Calculated properties

A zinc–gallium defect pair (Zn_Al–Ga_Al) in wurtzite aluminium nitride in P63mc (charge -1) was studied in r2SCAN (remark: such values missed their lab check, which had only other elements), where its initial-state contribution to the Al 2p XPS binding-energy shift from the pristine crystal, averaged over 4 atoms 2.7 Å from the defect centre equals -0.64 eV, its initial-state Al 2p core-level binding energy shift relative to the pristine crystal for an atom 3.8 Å from the defect center equals -0.56 eV and its initial-state contribution to the Al 2p XPS binding-energy shift from the pristine crystal, averaged over 2 atoms 4.4 Å from the defect centre equals -0.56 eV. An yttrium–fluorine defect pair (Y_Al–F_O) in alpha-aluminum(III) oxide (charge -1) was studied in r2SCAN (remark: such values missed their lab check, which had only other elements), where its initial-state Al 2p core-level binding energy shift relative to the pristine crystal for an atom 2.2 Å from the defect center equals -0.21 eV, its initial-state Al 2p core-level binding energy shift relative to the pristine crystal for an atom 2.3 Å from the defect center equals -0.77 eV, its initial-state Al 2p core-level binding energy shift relative to the pristine crystal for an atom 2.5 Å from the defect center equals -1.27 eV and its initial-state Al 2p core-level binding energy shift relative to the pristine crystal for an atom 3.0 Å from the defect center equals -0.17 eV.